DFT results

At the PBEsol level, wurtzite GaN with 16.7% B on the cation sublattice (film orientation (0001), +2% biaxial strain, Ga40B8N48 simulation cell, one quasi-random structure) (remark: not checked against measurements) shows a cell length a of 3.135 angstrom and a unit-cell edge c of 4.980 angstrom.
At the r²SCAN+rVV10 level, rutile-type TiO2 with 2 Ga and 2 Sb substituted on the Ti sublattice per 8-formula-unit cell (lowest arrangement found, stress-free, space group Cmmm, the ideal rutile cell's axes a ≤ b) (remark: not checked against measurements) shows an a-axis length of 4.603 angstrom, a b of 4.603 angstrom, a cell parameter along the c axis of 2.990 angstrom, a formula-unit volume of 31.67 Å³ and a maximum deviation of the cell angles from 90° of 0.1 °.